Simulation summary

DFT (r2SCAN) gives interstitial C impurity at the asymmetric Σ75 grain boundary (3 -4 0)/(2 -11 10) of bcc Mo, misorientation angle 52.2° (site ranked 118 of 140 by stability with a machine-learned interatomic potential (1 = most stable), 0.67 solute atoms/nm²) (remark: not checked against measurements) a segregation energy vs. lowest-energy bulk site in Mo (E_seg < 0: bound) of -0.23 eV.